cubic BaScO3 (barium scandium oxide) [Pm-3m] was studied in DFT-HSE06, where its electronic density of states near the Fermi level (within about 0.4 eV) equals 0.799 states/eV per atom.
The (11-20) face of trigonal SnHgS2 (tin mercury sulfide) [P-3m1] (9.1 Å thick) was studied in TM, where its computed direct gap E_g,dir equals 0.536 eV.
tetragonal LaPdGaN (lanthanum palladium gallium nitride) [P4/nmm] was studied in DFT-r2SCAN, where its lattice parameter a equals 3.930 angstrom and its unit-cell edge length c equals 9.104 angstrom.
The (110) surface of Fr2Se [Fm-3m] (6.0 Å film) was studied in HSEsol, where its computed direct gap E_g,dir equals 1.958 eV.
the (1 0 1) monoclinic Ba-Mg-In compound Ba5Mg4In4 surface [C2/m] (4.7 Å thick) was studied in r2SCAN+SOC, where its electronic density of states near the Fermi level (within about 0.2 eV) equals 0.880 states/eV per atom.
IrCo7Ni2 [C2/m] was studied in DFT-r2SCAN, where its volume per atom equals 11.2 Å³/atom.
Within OFR2, a Sn atom occupying an Ir lattice site (SnIr) in cubic Cr-Ir compound Cr3Ir [Pm-3n] (1 out of 8) (remark: doubtful: it includes the strain energy of another functional's geometry) is found to have a substitution energy of 1.27 eV.
Within DFT-PBEsol, NaAcTe2 [R-3m] is found to have a computed bandgap of 1.52 eV.
Within r2SCAN+rVV10, triclinic MnMg2I3Br3 [P1] is found to have a G_VRH of 10.19 GPa, an aggregate Young's modulus Y (VRH) of 25.85 GPa, a highest spin moment of any atom of 4.596 μB, a ΔH_mix relative to Mg2MnI6 (P-31m) and Mg2MnBr6 (P-31m) of 11.65 meV atom⁻¹ and a Hill-averaged Poisson ratio of 0.268.
the (11-20) rhombohedral Al2Ga3N2As3 surface [R3m] (3.7 Å thick) was studied in PET-OMAD-S (machine-learned potential), where its E_surf equals 0.20 J/m^2.
Within DD-r2SCANH, trigonal CsAgPbF6 (cesium silver lead fluoride) [P312] is found to have a computed energy of the lowest unoccupied state relative to the highest occupied state of 6.228 eV.
A Bi atom occupying a Ge lattice site (BiGe) in trigonal Mg3CuAl3Ge2 (magnesium copper aluminum germanide) [P31m] (1 out of 6) was studied in DFT-HSE06, where its substitution energy equals 0.83 eV.
A Pb atom occupying a Ti lattice site (PbTi) (site 3 of 3) in rhombohedral Zr2Ti5N7 (zirconium titanium nitride) [R-3m] (dopant: Pb, 20%) was studied in r2SCAN+SOC, where its electronic density of states near the Fermi level (within about 0.4 eV) equals 0.287 states/eV per atom.
Within DFT (LDA), a Ti atom occupying a Rh lattice site (TiRh) (12-fold site) in hexagonal Rh-Al compound Rh2Al5 [P6_3/mmc] (1 out of 8) (remark: doubtful: it includes the strain energy of another functional's geometry) is found to have a substitution energy of 2.69 eV.
Within HISS, rhombohedral ZnLaPS [R-3m] is found to have an electron effective mass of 0.23 m_e.
Within DFT-HSE06, a neutral V vacancy in Zr2V3Al [R-3m] (24-atom cell, from the pure elements) (remark: doubtful: it includes the strain energy of another functional's geometry) is found to have an E_form of 1.24 eV.
orthorhombic Li4K2SbAs [Pmm2] was studied in DFT-r2SCAN, where its polycrystalline longitudinal elastic wave velocity v_l equals 3.854 km/s, its v_t (polycrystal) equals 2.276 km/s and its Debye temperature Θ_D from the average sound velocity equals 255.2 K.
Within DFT-r2SCAN, a Mn atom occupying a Si lattice site (MnSi) in β-trisilicon tetranitride [P6_3/m] (1 out of 18) is found to have a net spin magnetic moment per cell of 3 μB and a highest spin moment of any atom of 2.415 μB.
The (100) surface of Co3Pt3Ni2 [Immm] (9.1 Å film) was studied in DFT-HSE06 (remark: doubtful: it includes the strain energy of another functional's geometry), where its E_surf equals 1.86 J/m^2.
Within PBEsol+D3, a slab model of the (010) surface of Ga2PAs (~14 Å thick ({11-20} of the parent hexagonal lattice)) is found to have an electron affinity of 4.28 eV.
The (11-20) face of hexagonal Sc4InGaN2 (scandium indium gallium nitride) [P-6m2] (8.0 Å thick) was studied in DFT-r2SCAN, where its average nearest-neighbor distance ⟨d_NN⟩ equals 2.309 angstrom, its slab thickness d between the centres of the outermost atoms equals 6.454 angstrom and its minimum nearest-neighbour distance equals 2.051 angstrom.
the (11-20) rhombohedral Co-Cu-Al compound Co2Cu3Al2 surface [R3m] (3.9 Å thick) was studied in DFT-r2SCAN, where its average nearest-neighbor distance ⟨d_NN⟩ equals 2.426 angstrom, its slab thickness d between the centres of the outermost atoms equals 2.938 angstrom and its minimum nearest-neighbour distance equals 2.206 angstrom.
A neutral vacancy on the Mo sublattice (VMo) (site 2 of 2) in tetragonal Nb-Mo-Ir compound NbMo5Ir2 [P-4m2] (32 atoms/cell) was studied in DFT-r2SCAN, where its electronic density of states near the Fermi level (within about 0.4 eV) equals 0.981 states/eV per atom.
Neutral antisite Se on the Ni sublattice (SeNi) (next to 2 S and 4 Se) in a sheet of Ni2Se3S (36-atom cell, μ_i = μ_i(pure element)) was studied in WC (remark: doubtful: it includes the strain energy of another functional's geometry), where its E_form equals 1.44 eV.
Within rVV10, monoclinic Mg2MnCl6 (magnesium manganese chloride) [C2/m] is found to have a B_0 of 25 GPa.
the (1 1 0) antifluorite magnesium methanide surface (3.8 Å thick) was studied in DFT-r2SCAN, where its E_surf equals 1.31 J/m^2.
A neutral Ga-on-Ca antisite (next to 12 Ag and 4 Ca) in Ca3Ag8Ga [Cm] (36-atom cell) was studied in r2SCAN+SOC, where its electronic density of states near the Fermi level (within about 0.4 eV) equals 0.391 states/eV per atom.
Within WC, a S atom occupying a N lattice site (SN) (next to 4 Al, 1 Mo and 1 Zr) in tetragonal ZrAlMoN3 (zirconium aluminum molybdenum nitride) [I4mm] (dopant: S, 16.7%) is found to have an electronic density of states near the Fermi level (within about 0.4 eV) of 0.374 states/eV per atom.
Cs3RbTe2 [P-4m2] was studied in HSE12s, where its computed largest energy gap near the Fermi level equals 2.444 eV and its computed energy of the lowest unoccupied state relative to the highest occupied state equals 2.444 eV.
Within DFT-r2SCAN, a Lu atom occupying a Sc lattice site (LuSc) in trigonal Sc2TiB6 (scandium titanium boride) [P-31m] (1 out of 12) is found to have an electronic density of states near the Fermi level (within about 0.4 eV) of 0.255 states/eV per atom.
Sn substituting for Ta in CuTa2O6 [Immm] (1 in 8) was studied in DFT-r2SCAN, where its substitution energy equals 6.32 eV.
A Cu atom occupying a Ni lattice site (CuNi) in orthorhombic La-Ni-Al compound La5Ni2Al [Fmmm] (1 out of 8) was studied in mTASK, where its electronic density of states near the Fermi level (within about 0.4 eV) equals 0.818 states/eV per atom.